Al1 Ti1 [C2/m], (001) face, film thickness 17.3 Å
functional: EAM (force field)
surface energy: 1.20 J/m²